Calculated properties

We ran PBEsol on r2SCAN geometries on a niobium-for-copper substitution in CuAl2 [I4/mcm, No. 140] (rich limits set by the pure elements or spontaneous vacancies, ignoring other compounds) (remark: not checked against measurements) and found that its solution energy of Nb under Cu-rich conditions, relative to bulk Nb is 1.85 eV and its solution energy of Nb under Al-rich conditions, relative to bulk Nb is 1.32 eV.
We ran rev-vdW-DF2 on a bilayer heterojunction with a HfS2 top layer and a polar CuBiP2S6 bottom layer (√3×√3 on 1×1 cells, rotated by 30°, the polar layer strained to fit, the polar layer's dipole away from HfS2, which lies on its side without the Cu) (remark: not checked against measurements) and found that its vertical separation between the closest atomic planes of neighboring layers is 3.040 Å and its electrostatic potential difference (top vacuum minus bottom vacuum) is -0.340 V.
When the etch step (*N)2(*NH)SiCl + HCl(g) → (*N)(*NH)SiCl2 + *NH (HCl breaking the Si-N back bond (to *N)) on β-phase Si3N4 (0001) surface functionalized with NH2 at 6.0 groups/nm² and NH at 6.0 groups/nm² (1.50 nm² cell) is calculated with r2SCAN+rVV10 (remark: the saddle covers only part of the step), the ZPE correction to the transition-state energy relative to the separated reactants is 0.12 eV.
We ran HSE06 ΔSCF on r2SCAN+rVV10 geometries on a surface O atom (bonded to H and 2 Al, and to Ti of the adsorbate; donating an H bond to O; 0.2 Å above the adsorbate-free surface's top heavy atom) beside intact adsorbed Ti(OEt)4 on hydroxylated α-Al2O3(0001), with 15.3 bridging OH per nm² (coverage 0.73 per nm²) (remark: its lab check passed, but had no case like this) and found that its EB(O 1s) (adsorbate-free surface E_vac = 0, calibrated to one experimental line) is 535.84 eV and its oxygen 1s core-electron binding energy shift (ΔCEBE) from the same level in the substrate is 1.69 eV.
We ran r2SCAN meta-GGA on Sr on Zr's site next to Ti on Zr's site in monoclinic ZrO2 [P21/c] (in its lowest form at each charge) (remark: not checked against measurements) and found that its min eig(Pij), elastic dipole tensor, q = -2, EF − E_VBM = 0 (positive for expansion) is 5.4 eV, its intermediate principal value of the force dipole tensor (elastic dipole, positive for dilation of the crystal) in the -2 charge state, EF at the valence band top is 9.9 eV and its largest principal elastic dipole component, q = -2, Fermi level referenced to and set at the VBM (positive sign for lattice dilation) is 23.4 eV.
When an O atom (bonded to 2 In and 1 Ga at 1.90 to 2.11 Å) in In-Ga-O in the amorphous phase (In:Ga at. ratio 2:1) (defect-free, quenched sample 6) is calculated with LAK on r2SCAN geometries (remark: such values missed their lab check; a learned potential made the glass), the ¹⁷O quadrupolar coupling constant C_Q is 3.54 MHz.
When a hydrogen interstitial defect neighboring sulfur on a lattice site in cubic diamond (C) (charge +1, C3v symmetry, local vibrational mode: the highest of 2, mainly a stretch of S-H) is calculated with HSE06 at r2SCAN's lattice, the wave number within the harmonic approximation is 3184 cm⁻¹.
We ran harmonic transition-state theory on r2SCAN+rVV10//rev-vdW-DF2 on the reaction Hf(NH3)Cp2Cl* → HfCp2Cl* + NH3* on Hf/N-terminated HfN(100) (remark: the same calculation in rev-vdW-DF2 missed its lab check on barriers) and found that its decadic logarithm of the forward rate coefficient in s⁻¹ at 200 °C is 8.0, its decadic logarithm of the forward rate coefficient in s⁻¹ at 300 °C is 9.0, its decadic logarithm of the forward rate coefficient in s⁻¹ at 400 °C is 9.7 and its log10 of the reverse rate constant in s⁻¹ at 300 °C, per site at unit coverages is -6.7.
We ran ωB97X-D3(BJ) on gaseous Ni(vtms)(CO)3⁻ (doublet, rearranged, anion of: tricarbonyl(vinyltrimethylsilane)nickel) and found that its net atomic charge of nickel in the Hirshfeld scheme is -0.10 e and its Hirshfeld Nα − Nβ for the Ni atom is 0.03.
We ran HSE06 hybrid DFT on a vacant oxygen site neighboring a strontium-for-lanthanum substitution in hexagonal La2O3 [P-3m1, No. 164] (in its lowest form at each charge) (remark: not checked against measurements) and found that its min eig(Pij), elastic dipole tensor, q = +1, EF − E_VBM = 0 (positive for expansion) is 1.1 eV, its intermediate principal value of the force dipole tensor (elastic dipole, positive for dilation of the crystal) in the +1 charge state, EF at the valence band top is 1.5 eV and its largest principal elastic dipole component, q = +1, Fermi level referenced to and set at the VBM (positive sign for lattice dilation) is 1.5 eV.
We ran B3LYP-D4/C-PCM on the Ge–Ge bond-breaking reaction between water and GeH(GeH3)2-GeH3 (a cluster representing germanium) under aqueous conditions with NH3 as the assisting species (3 further explicit waters, etchant at 1 mol/L, direct path with no adduct) (remark: this method missed its lab check; ωB97M-V's barriers for Ge and SiGe are far above those from measured etch rates) and found that its Gibbs energy change at 25 °C on going from the structure at the foot of the ωB97M-V barrier to the one at its top is 140.4 kJ/mol.
We ran r2SCAN+rVV10 on tetragonal (P42/nmc) Hf0.5Zr0.5O2 with Si on 3.12% of the cation sites and Ce on 3.12% of the cation sites (stress-free, one quasi-random Hf15Zr15SiCeO64 cell) (remark: the tetragonal cell is distorted, and is tetragonal only on average) and found that its cell volume normalised by the number of cation sites is 33.59 Å^3.
We ran HSE06 ΔSCF on r2SCAN+rVV10 geometries on a surface Cl atom (bonded to Al of the adsorbate; 2.2 Å above the adsorbate-free surface's top heavy atom) beside reacted AlEt3 (split into C4H10AlCl (with Cl from the slab, with no bond to the surface) and C2H5 (on Si)) on (2×1)-reconstructed Si0.5Ge0.5(100) with each dimer atom capped by a single Cl (coverage 0.82 per nm²) (remark: its lab check passed, but had no case like this; one random arrangement of the alloy; other products may be lower) and found that its EB(Cl 2p3/2) (adsorbate-free surface E_vac = 0, calibrated to one experimental line) is 203.60 eV.
We ran PBEsol ΔSCF on r2SCAN geometries on an oxygen–hafnium divacancy in hafnon (HfSiO4) (charge 0, atom: O with 1 O at 1.49 Å, 1 Si at 1.71 Å and 1 Hf at 2.37 Å, 2.3 Å from the defect) (remark: such values missed their lab check; less sure, as charge may have moved towards the hole) and found that its O 1s core-electron binding energy shift (ΔCEBE) relative to the pristine lattice is 2.03 eV.
When the reaction SiCl2OH* → SiCl2* + OH* on Si-terminated Mo5Si3(110) is calculated with r2SCAN+rVV10//rev-vdW-DF2 (remark: the same calculation in rev-vdW-DF2 missed its lab check), the activation energy (Ea) relative to the adsorbed reactant state is 0.63 eV.
When the recoil ejection of F from the surface of initially bare Ru(0001), then modified (added F: 4.0 per nm²) (kick along the outward normal to the F atom, which has 3 F-Ru bonds to the surface and lies 0.01 Å below the highest atom, 0.76 nm² cell at 0 K, one trajectory after a recoil of 4.32 eV) is calculated with r2SCAN molecular dynamics (remark: the fragment may still share charge with the slab where its flight was stopped), the max. F restoring force is 2.35 eV/Å, the F rise at F_max is 0.71 Å, the θ_exit (from the surface normal, as the F comes clear) is 1 deg, the kinetic energy of F parallel to the surface at the moment of escape is 0.00 eV, the slab kinetic energy at the moment of F escape is 0.04 eV and the largest slab-atom displacement at the moment the ejected F comes clear is 0.06 Å.
We ran LAK with a full core hole on r2SCAN geometries on an O atom (neighbours Ga at 1.86 Å (which has 4 O), In at 2.07 Å (6 O), In at 2.09 Å (5 O)) in amorphous multicomponent oxide with In, Ga and Zn cations in a mole ratio of 1:1:2 (defect-free, quenched sample 8, 1 eV broadening, energy scale calibrated to ZnO's measured peak) (remark: such values missed their lab check; a learned potential made the glass) and found that its oxygen K-edge photoabsorption onset (defined by σ reaching 0.25 Mb) is 531.84 eV, its intensity-weighted mean energy of the O K-edge absorption (528–548 eV) is 538.58 eV, its O K-edge NEXAFS peak position (1st of 3) is 534.1 eV, its photon energy of O K-edge absorption peak 2 of 3 is 538.8 eV and its position of the 3rd of 3 oxygen K-edge X-ray absorption peaks is 541.8 eV.
When cleavage along a (111) plane doped with Mn at Co sites in CoSi2 [Fm-3m, No. 225] (fluorite-type structure, 2.05 Mn per nm² or 1 per 4 primitive cells of the plane, neutral cell, cut between atomic planes 1.53 Å apart, with Si outermost on both sides) is calculated with r2SCAN meta-GGA, the unrelaxed W_sep at large separation is 3.374 J/m2.
When the band of the symmetric Mo-F stretch of F bonded to three Mo (3 modes per cell) at the reacting site after the step WF4* → WF3* + F* (earlier: WF6 dissociates at its bond to F, then the fragment gives F to the face) on bare Mo(110) surface (1.1 nm² cell) is calculated with r2SCAN+rVV10 (remark: not checked against measurements; the product may have lower forms), the IR intensity per cell with the field normal to the surface is 8.2 km/mol.
When a C atom (in C2H5Zn; bonded to 2 H, C and Zn) of the adsorbed product of the step N-H* + ZnEt2 → N-ZnEt* + C2H6 on AlN(10-10) with one NH2 on each surface Al atom and one H on each surface N atom (coverage 1.08 per nm²) is calculated with r2SCAN ΔSCF on r2SCAN+rVV10 geometries (remark: not checked against measurements; the product may have lower forms), the C 1s chemical shift relative to C bonded to 2 H, C and Zn in gas-phase Zn(C2H5)2 is -1.43 eV, the initial-state part of the C 1s binding-energy shift relative to C bonded to 2 H, C and Zn in gaseous diethylzinc is -0.26 eV and the final-state (screening) part of the C 1s shift (relative to C bonded to 2 H, C and Zn in gaseous ZnEt2) is -1.17 eV.
We ran PBEsol ΔSCF on r2SCAN+rVV10 geometries on a surface Hf atom (bonded to 5 O and F, and to Cl of the adsorbate; 3.4 Å below the adsorbate-free surface's top heavy atom) beside intact adsorbed SiMe3Cl on amorphous HfO2 with a surface fluorine density of 6.7 nm⁻² (coverage 0.84 per nm²) (remark: its lab check passed, but had no case like this; one small patch, and a learned potential made the glass; the surface is metastable, as it has a lower form; less sure for a transition metal in a compound) and found that its hafnium 4f7/2 core-electron binding energy shift (ΔCEBE) from the same level in the substrate is 0.64 eV.
We ran r2SCAN meta-GGA on Sb on W's site in amorphous W36Si14N50 (mean over sites) (remark: not checked against measurements; a learned potential made the glass; only 1 site gave a value; sites were chosen for an easy hop of the host's atom) and found that its solute–vacancy binding energy for an adjacent W vacancy (positive = attraction) is 0.77 eV and its vacancy-hop activation energy relative to W self-diffusion (migration barrier difference minus binding energy) is -0.55 eV.
When the reaction H2O → OH* + H* (dissociative adsorption) on bare Nb(110) surface (1.23 nm² cell) is calculated with r2SCAN+rVV10 (remark: not checked against measurements), the ΔE_ads before reaction (negative if bound) is -0.85 eV and the energy of reaction, from isolated reactants to product is -3.30 eV.
When the substitution equilibrium [TiO(C2H3O2)(OH)3(H2O)]²⁻ + C2H4O2 ⇄ [TiO(C2H3O2)2(OH)2]²⁻ + 2 H2O in aqueous medium (ligand, in any protonation state: acetate) is calculated with DLPNO-CCSD(T)/CBS//B3LYP-D4 plus ωB97M-V/SMD solvation with no outer waters (remark: not checked against measurements, and ωB97M-V/SMD's mean absolute error on binding constants is 9.3 log units), the log Keq at 25 °C is 9.2.
We ran r2SCAN + harmonic transition-state theory on Ar migration by the interstitial mechanism in TiC [Fm-3m] (at rest Ar takes a site of C and pushes that atom out) (remark: not checked against measurements; the lowest interstitial has a host atom off its site, which may take a high barrier to reach; the small cell strains the saddle, raising its energy; a lower path may have been missed; most of the impurity would be trapped at vacancies, so a measured diffusivity would be lower) and found that its log₁₀[D(100 °C)/(m² s⁻¹)] is -80.7, its log₁₀[D(400 °C)/(m² s⁻¹)] is -47.6, its log₁₀[D(800 °C)/(m² s⁻¹)] is -32.3, its effective activation energy of diffusivity, −kB d(ln D)/d(1/T), at 400 °C is 5.49 eV and its base-10 logarithm of the Arrhenius prefactor for diffusion in m²/s at 400 °C is -6.5.
When [Pd(C2H6NO)(H2O)2]+ (solvent: water) (square planar, singlet, ligand bound by 1 alcohol O and 1 amine N; ligand, in any protonation state: ethanolamine) is calculated with B3LYP-D4/C-PCM with no outer waters, the r(O–H) for the most positive H is 0.973 Å, the zero-point vibrational energy is 368.7 kJ/mol and the coordination number of the Pd center is 4.
We ran rev-vdW-DF2 on an adatom of sulfur on the Ti5Si3(0001) surface terminated by a mixed silicon–titanium layer (2.1 S atoms/nm², most stable site) and found that its smallest of the three sulfur vibration frequencies in the rigid-lattice approximation is 208 cm⁻¹, its frequency ν of the second stiffest of the three localized S modes with the host held fixed is 215 cm⁻¹ and its highest of three vibrational eigenfrequencies with only the S atom free to move is 285 cm⁻¹.
We ran RPBE on rescaled rev-vdW-DF2 geometries on subsurface interstitial H under the ferromagnetic Ni(111) surface (the most weakly bound atom of an adsorbed layer of 14.7 H atoms/nm² (7 per cell), with the others left on the surface, most stable site 2.15 to 4.3 Å deep) (remark: the same calculation in rev-vdW-DF2 missed its lab check on pure metals) and found that its energy with respect to surface-adsorbed H is 0.57 eV.
When a single Ni adatom at an A step (with a square microfacet) of Rh(111) is calculated with transition-state theory on r2SCAN+rVV10 with PBEsol's prefactor (remark: this method missed its lab check on barriers; the slab's magnetism may be an artefact), the step-edge diffusion hop rate per path along the lower side of the step at 25 °C is 480 s⁻¹, the step-edge diffusion hop rate per path along the lower side of the step at 100 °C is 52000 s⁻¹, the step-edge diffusion hop rate per path along the lower side of the step at 250 °C is 1.1e+07 s⁻¹ and the step-edge diffusion hop rate per path along the lower side of the step at 400 °C is 2.1e+08 s⁻¹.
When a divacancy (V2) in diamond-cubic Ge [Fd-3m, No. 227] (in its lowest form at each charge) is calculated with DD-r2SCAN (remark: the spin is unsure), the relaxation volume in charge state -2 with the Fermi level at the valence band maximum is -28.7 Å^3, the ΔV_rel (q = -2, EF = EC) is -44.1 Å^3, the rate of change of the formation energy with equibiaxial tensile strain in (001), charge -2, Fermi level at the top of the valence band is 172 meV/%, the strain sensitivity of the defect formation energy under [110] uniaxial tensile stress, signed minimum over orientations (q = -2, Fermi level at VBM) is 62 meV/% and the strain coefficient of the formation energy (tension positive) for uniaxial loading along [110] with free lateral relaxation, most positive over orientations, charge -2, Fermi level at EV is 107 meV/%.
We ran LAK on r2SCAN geometries on an O atom (bonded to 1 In, 1 Ga and 1 Zn; to 2 In, 1 Ga and 1 Zn without the defect; 3.13 Å from the defect) at interstitial H (charge -1; as a hydroxyl; nearest metals Zn at 2.6 Å, Zn at 2.7 Å, In at 2.7 Å, Ga at 3.0 Å and Zn at 3.2 Å) in amorphous multicomponent oxide with In, Ga and Zn cations in a mole ratio of 2:1:2 (remark: such values missed their lab check; a learned potential made the glass; it may ionize in a larger cell; metals trap two of the electrons, and in HSE06 such forms are almost never as stable as charge +1; includes a lasting rearrangement of the glass) and found that its ¹⁷O quadrupolar coupling constant C_Q is 3.11 MHz.
We ran HSE06 ΔSCF on a Ga atom (bonded to 3 N at 2.01 to 2.03 Å; 0.0 Å from the defect's centre; 0.5 Å into the Al0.25Ga0.75N from the interface at the metal face (0001) of Al0.25Ga0.75N) at a Ga dangling bond (backed by three N) (charge 0; spin moment 1 μB; 0.5 Å into the Al0.25Ga0.75N from the interface at the metal face (0001) of Al0.25Ga0.75N) in a stack of SiO2 on the polar faces of Al0.25Ga0.75N (remark: atoms' shifts narrowly missed their lab check; one small model of the interface; the mean of any spin-split line) and found that its Ga 2p binding energy shift referenced to the average in the interior of defect-free Al0.25Ga0.75N is -0.22 eV.